Q: What does B2GP-PLYP-D3(BJ)//ωB97X-D3(BJ) give for the gas-phase dissociative ionization e⁻ + RhMe(CO) → RhMe + CO⁺ + 2 e⁻ (remark: not checked against measurements; a ground state's spin is unsure)?
A: The thermochemical threshold E$_{th}$(0 K) is 16.39 eV.

Q: What does ωB97M-V//ωB97X-D3(BJ) give for ion-pair production in the gas phase (e + Si(SiCl$_3$)Cl$_2$ → SiCl$_2$⁺ + SiCl$_3$⁻ + e) (remark: not checked against measurements)?
A: The thermochemical threshold E$_{th}$(0 K) is 8.01 eV.

Task: estimate the B2GP-PLYP-D3(BJ)//ωB97X-D3(BJ) result for dissociative electron ionisation of isolated Zn(SH) (products: Zn⁺, SH, 2 e⁻) (remark: not checked against measurements).
Answer: thermochemical threshold E$_{th}$(0 K) 10.49 eV

Task: estimate the PBE0-D3(BJ)//ωB97X-D3(BJ) result for the gas-phase ion-pair formation e⁻ + Sn(OtBu)3 → Sn(OtBu)2⁻ + OtBu⁺ (rearranged) + e⁻ (remark: not checked against measurements).
Answer: thermochemical threshold E$_{th}$(0 K) 6.58 eV